DFT results

crystal & space group & case & theory & remark & result \\
\hline
monoclinic barium iridium trioxide & C2/c & - & HSE12s & - & density of states within about 0.4 eV of the Fermi level 0.377 states/eV per atom \\
rhombohedral Zr-Ti-Ir compound Zr$_2$Ti$_3$Ir & R-3m & hafnium atom occupying a zirconium lattice site, 1/8 substitution & r2SCAN & - & density of states within about 0.4 eV of the Fermi level 1.112 states/eV per atom \\
monoclinic titanium iridium germanide (Ti$_2$IrGe$_2$) & C2/m & zinc atom occupying a germanium lattice site (4-fold site), 1/12 substitution & optB88-vdW & - & density of states within about 0.4 eV of the Fermi level 0.650 states/eV per atom \\
monoclinic Pd-Cu compound PdCu$_4$ & C2/m & - & optB86b-vdW & - & density of states within about 0.4 eV of the Fermi level 0.322 states/eV per atom \\
monoclinic NbS$_4$Te$_4$W$_3$ & Pm & arsenic atom occupying a sulfur lattice site (site 2 of 4), 1/8 substitution & HSE12s & - & density of states within about 0.4 eV of the Fermi level 0.330 states/eV per atom \\
monoclinic C$_5$HfNb$_2$Si$_2$ & Cm & iron atom occupying a niobium lattice site (site 2 of 2), 1/6 substitution & HSE06 & - & density of states within about 0.4 eV of the Fermi level 0.196 states/eV per atom; spin polarisation near the Fermi level -17.79 %; net spin moment of the cell 4.574 μB; largest spin moment on one atom 3.415 μB \\
tetragonal lanthanum iridium copper silicide (La$_2$Ir$_4$CuSi$_3$) & P-4m2 & - & r2SCAN+SOC & - & density of states within about 0.4 eV of the Fermi level 0.477 states/eV per atom \\
trigonal Lu-Au-Al compound LuAuAl & P31m & neutral aluminum self-interstitial, 27-atom supercell & r2SCAN+SOC & - & density of states within about 0.4 eV of the Fermi level 0.305 states/eV per atom \\
cubic barium bismuth oxide (Ba$_3$Bi$_4$O$_{12}$) & Im-3 & neutral bismuth vacancy, 38-atom supercell & optPBE-vdW & - & density of states within about 0.4 eV of the Fermi level 0.650 states/eV per atom \\
hexagonal Sr-Ni compound Sr$_3$Ni & P6$_3$22 & - & r2SCAN+rVV10 & doubtful: the average over energy may be far from the value at the Fermi level itself, and can even change the other way & density of states within about 0.4 eV of the Fermi level 0.660 states/eV per atom \\
Ru3Ir2 & P-6m2 & - & HSE06 & - & density of states within about 0.4 eV of the Fermi level 0.676 states/eV per atom \\
tetragonal Sr-Mg-Al compound Sr$_2$MgAl$_7$ & P-4m2 & - & LDA & - & density of states within about 0.4 eV of the Fermi level 0.284 states/eV per atom \\
hexagonal ordered Sc$_5$Sb$_{1.5}$As$_{1.5}$ & P-62m & - & r2SCAN+SOC & - & density of states within about 0.4 eV of the Fermi level 0.745 states/eV per atom \\
monoclinic scandium tin telluride (Sc$_5$SnTe$_5$) & C2/m & - & BEEF-vdW & - & density of states within about 0.4 eV of the Fermi level 0.340 states/eV per atom \\
cubic yttrium iridium germanide (Y$_4$Ir$_7$Ge$_6$) & Im-3m & neutral iridium-on-yttrium antisite defect, 34-atom supercell & PBEsol & - & density of states within about 0.4 eV of the Fermi level 0.457 states/eV per atom \\
orthorhombic W-Ru-Cu-Al compound WRuCu$_2$Al$_6$ & Amm2 & neutral ruthenium-on-aluminum antisite defect (site 1 of 6), 30-atom supercell & optB88-vdW & - & density of states within about 0.4 eV of the Fermi level 0.448 states/eV per atom \\
tetragonal Mg-Zr-Pt compound MgZr$_2$Pt$_2$ & P4/mbm & - & OFR2 & - & density of states within about 0.4 eV of the Fermi level 0.652 states/eV per atom \\
tetragonal palladium nickel selenide (Pd$_3$NiSe$_4$) & P4$_2$/m & neutral nickel self-interstitial, 32-atom supercell & r2SCAN & doubtful: the average over energy may be far from the value at the Fermi level itself, and can even change the other way & density of states within about 0.4 eV of the Fermi level 0.362 states/eV per atom \\
tetragonal magnesium silver bismuth selenide (MgAg$_5$Bi$_2$Se$_8$) & I-4m2 & widely separated impurity pair & LDA & - & density of states within about 0.4 eV of the Fermi level 0.525 states/eV per atom \\
hexagonal Ir-Al compound IrAl$_3$ & P6$_3$/mmc & arsenic atom occupying an iridium lattice site, As doping level: 12.5% & MS-PBEl & - & density of states within about 0.4 eV of the Fermi level 0.248 states/eV per atom \\
monoclinic zirconium triselenide & P2$_1$/m & molybdenum atom occupying a zirconium lattice site, 1/12 substitution & rVV10 & doubtful: the moment doesn't fit the electron count, so bands are partly filled on this k-mesh & density of states within about 0.4 eV of the Fermi level 0.170 states/eV per atom; spin polarisation near the Fermi level 3.41 %; net spin moment of the cell 0.905 μB; largest spin moment on one atom 0.765 μB \\
cubic Pd-In compound Pd$_3$In & Pm-3m & chromium atom occupying an indium lattice site, 1/8 substitution & LDA & - & density of states within about 0.4 eV of the Fermi level 0.778 states/eV per atom; spin polarisation near the Fermi level 12.53 %; largest spin moment on one atom 2.744 μB \\
monoclinic Mg-Sn-Bi compound Mg$_6$Sn$_5$Bi & C2/m & neutral tin vacancy (site 1 of 3), 24-atom supercell & PBEsol & - & density of states within about 0.4 eV of the Fermi level 0.407 states/eV per atom \\
Mg5AgZn2 & Fmmm & neutral Mg vacancy (14-fold site), 32-atom cell & HSE06 & - & density of states within about 0.4 eV of the Fermi level 0.280 states/eV per atom \\
monoclinic Sr-Ag-Ga compound SrAg$_8$Ga$_4$ & C2/m & neutral silver vacancy (14-fold site), 26-atom supercell & rev-vdW-DF2 & - & density of states within about 0.4 eV of the Fermi level 0.320 states/eV per atom \\
tetragonal rhodium zinc tin silicide (Rh$_4$Zn$_2$SnSi) & P4/mmm & bismuth atom occupying a tin lattice site, 1/4 substitution & EV93 & - & density of states within about 0.4 eV of the Fermi level 0.335 states/eV per atom \\
MgIn9Ga2 & P4/mmm & neutral Ar interstitial, 24-atom cell & r2SCAN & - & density of states within about 0.4 eV of the Fermi level 0.374 states/eV per atom \\
orthorhombic Mg-Au-Zn compound Mg$_3$Au$_2$Zn$_2$ & Cmmm & neutral gold vacancy, 28-atom supercell & AM05 & - & density of states within about 0.4 eV of the Fermi level 0.290 states/eV per atom \\
monoclinic Sr-Ir-Cd-In compound Sr$_2$IrCdIn & Cm & - & r2SCAN+SOC & - & density of states within about 0.4 eV of the Fermi level 0.606 states/eV per atom \\
hexagonal hafnium iridium boride (HfIr$_3$B$_4$) & P6$_3$/m & neutral boron-on-iridium antisite defect, 32-atom supercell & MS1 & - & density of states within about 0.4 eV of the Fermi level 0.224 states/eV per atom \\
tetragonal CHf$_2$N$_3$Nb$_2$ & P4/mmm & neutral nitrogen vacancy (next to 4 Hf and 2 Nb), 32-atom supercell & PBEsol & - & density of states within about 0.4 eV of the Fermi level 0.384 states/eV per atom \\
tetragonal Pt-Al compound Pt$_3$Al & P4/mbm & tantalum atom occupying a platinum lattice site (site 3 of 3), 1/24 substitution & r2SCAN & - & density of states within about 0.4 eV of the Fermi level 0.401 states/eV per atom \\